- Ni4TiMg3 in P4/mmm, (110) facet, 10.5 Å film: AM05 (remark: doubtful: it includes the strain energy of another functional's geometry) surface energy 1.70 J/m²
- C15 Co2Ti in Fd-3m, Nb_Co defect, 1 in 16: optB86b-vdW (remark: doubtful: it includes the strain energy of another functional's geometry) substitution energy 0.97 eV